Relaxed structures from a DFT study of a free-standing (001) film of 8 cation layers cut from polar orthorhombic (Pca21) ZrO2; polar axis c, bare, faces named by its polarization as cut

They can include metastable forms, forms that only their symmetry keeps from distorting, and reference structures, such as a clean host or a free molecule. Many lattices were held, and may come from another functional. Learned potentials proposed many of the starting structures, and made any amorphous part.

A film (32 O and 16 Zr atoms), relaxed in r2SCAN+rVV10:
48
Lattice="5.0622 0 0 0 5.2732 0 0 0 34.6" pbc="T T F"
O 3.944 3.728 7.018
O 1.148 1.016 7.396
Zr 2.737 5.022 7.939
Zr 0.005 2.46 8.181
O 1.517 3.689 8.683
O 3.5 1.33 9.099
O 3.885 4.053 9.599
O 0.734 1.74 10.17
Zr 2.423 2.872 10.535
Zr 4.65 0.237 10.898
O 1.248 4.365 11.268
O 3.085 1.343 11.862
O 3.563 3.896 12.184
O 0.314 0.876 12.859
Zr 2.032 5.04 13.161
Zr 4.23 2.414 13.556
O 0.882 3.502 13.858
O 2.678 1.282 14.539
O 3.179 4.008 14.795
O 4.961 1.792 15.514
Zr 1.632 2.865 15.787
Zr 3.827 0.226 16.187
O 0.497 4.432 16.462
O 2.276 1.365 17.18
O 2.781 3.91 17.42
O 4.561 0.843 18.138
Zr 1.231 5.048 18.413
Zr 3.425 2.409 18.813
O 0.097 3.483 19.086
O 1.879 1.267 19.805
O 2.379 3.992 20.061
O 4.176 1.772 20.741
Zr 0.827 2.86 21.044
Zr 3.026 0.234 21.439
O 4.743 4.397 21.742
O 1.495 1.378 22.416
O 1.972 3.931 22.738
O 3.81 0.909 23.331
Zr 0.407 5.036 23.702
Zr 2.634 2.401 24.064
O 4.323 3.534 24.43
O 1.173 1.221 25.001
O 1.557 3.943 25.501
O 3.541 1.584 25.916
Zr 5.052 2.813 26.419
Zr 2.32 0.252 26.661
O 3.909 4.257 27.204
O 1.113 1.546 27.582
